Calculated properties

Calculations on GeNi2Si (space group Pmc21) (+3% uniaxial strain along [001]) with SCAN yield an electronic density of states near the Fermi level (within about 0.2 eV) of 0.308 states/eV per atom.

With WC, we obtain for B4NbZr (space group P6/mmm) (on the lattice of TiNbB4) an electronic density of states near the Fermi level (within about 0.2 eV) of 0.200 states/eV per atom.

With PBE, we obtain for K2Br3 (space group R-3c) (at 4 GPa) (remark: doubtful) an electronic density of states near the Fermi level (within about 0.2 eV) of 0.638 states/eV per atom.

Calculations on NSc (space group Fm-3m) (on the lattice of TiN) with LDA yield an electronic density of states near the Fermi level (within about 0.2 eV) of 0.046 states/eV per atom.

Calculations on anti-NiAs-type NNb with PBE yield an electronic density of states near the Fermi level (within about 0.2 eV) of 0.198 states/eV per atom and an average band velocity magnitude at E_F of 4.734 10⁵ m/s.

With r2SCAN, we obtain for Ni3Sn (space group Fm-3m) an electronic density of states near the Fermi level (within about 0.2 eV) of 0.668 states/eV per atom and an average band velocity magnitude at E_F of 4.936 10⁵ m/s.

With PBE+D3(BJ), we obtain for NbMoS3Se (space group P3m1) an electronic density of states near the Fermi level (within about 0.2 eV) of 0.460 states/eV per atom.

Calculations on CoNiPd2 (space group P4/mmm) (+3% biaxial strain in the (110) plane) with PBE yield an electronic density of states near the Fermi level (within about 0.2 eV) of 1.649 states/eV per atom, a DOS spin polarization near E_F of -80.45 %, a maximum atom-resolved spin moment of 2.009 μB, an E(ε) − E(0) of 21.70 meV per atom and a mean in-plane stress σ_∥ (positive = tensile) of 8.414 GPa.

Calculations on Ge2Li2MgPb (space group R3m) with LDA yield an electronic density of states near the Fermi level (within about 0.2 eV) of 0.219 states/eV per atom.

Calculations on HfMoN2 (space group P-6m2) (+1.5% biaxial strain in the (0001) plane) with r2SCAN yield an electronic density of states near the Fermi level (within about 0.2 eV) of 0.582 states/eV per atom and an average band velocity magnitude at E_F of 3.041 10⁵ m/s.

Calculations on Ga2Zr3 (space group P4/mbm) (on the lattice of Nb3Ga2) with PBE yield an electronic density of states near the Fermi level (within about 0.2 eV) of 0.938 states/eV per atom.

With PBE+D3(BJ), we obtain for Sb2SiSn (space group R3m) an electronic density of states near the Fermi level (within about 0.2 eV) of 0.177 states/eV per atom and an average band velocity magnitude at E_F of 4.034 10⁵ m/s.

Calculations on Sn4C3Ge (space group P3m1) (-0.75% uniaxial strain along [0001]) with rev-vdW-DF2 yield an electronic density of states near the Fermi level (within about 0.2 eV) of 0.214 states/eV per atom.

With PBE, we obtain for hcp Cu (space group P63/mmc) (-0.8% biaxial strain in the (0001) plane) an electronic density of states near the Fermi level (within about 0.2 eV) of 0.336 states/eV per atom, an average band velocity magnitude at E_F of 9.865 10⁵ m/s, an E(ε) − E(0) of 1.477 meV per atom and a mean in-plane stress σ_∥ (positive = tensile) of -2.286 GPa.

With PBE, we obtain for Ba2HfTe6Ti (space group P-3m1) (at 3 GPa) an electronic density of states near the Fermi level (within about 0.2 eV) of 0.438 states/eV per atom.

With PBE, we obtain for HfIr4Sc (space group F-43m) (on the lattice of ScHfCo4) an electronic density of states near the Fermi level (within about 0.2 eV) of 0.512 states/eV per atom.

With optB88-vdW, we obtain for Ta2TiW3 (space group P2/m) an electronic density of states near the Fermi level (within about 0.2 eV) of 1.002 states/eV per atom.

With PBE, we obtain for GeO2Zn (space group P4/nmm) an electronic density of states near the Fermi level (within about 0.2 eV) of 0.145 states/eV per atom.

Calculations on TiTaO4 (space group R-3m) with revPBE yield an electronic density of states near the Fermi level (within about 0.2 eV) of 0.675 states/eV per atom, a DOS spin polarization near E_F of 95.46 % and a maximum atom-resolved spin moment of 0.764 μB.

With PBE, we obtain for PbSi7 (space group R3m) an electronic density of states near the Fermi level (within about 0.2 eV) of 0.128 states/eV per atom.

Calculations on CsCl-type CuZr (+2% biaxial strain in the (111) plane) with LDA+SOC (remark: doubtful: the average over energy may be far from the value at the Fermi level itself, and can even change the other way) yield an electronic density of states near the Fermi level (within about 0.2 eV) of 1.387 states/eV per atom.

With vdW-DF-cx, we obtain for Au2P2Pb (space group Cmcm) (+0.75% biaxial strain in the (001) plane) an electronic density of states near the Fermi level (within about 0.2 eV) of 0.338 states/eV per atom, an E(ε) − E(0) of 1.280 meV per atom and a mean in-plane stress σ_∥ (positive = tensile) of 1.289 GPa.

With PBE+D4, we obtain for CaCu2Sb2Sr (space group P-3m1) (+1% uniaxial strain along [0001]) (remark: doubtful) an electronic density of states near the Fermi level (within about 0.2 eV) of 0.082 states/eV per atom.

With revTPSS, we obtain for CoGe3Pt3Si (space group Pm) an electronic density of states near the Fermi level (within about 0.2 eV) of 0.305 states/eV per atom.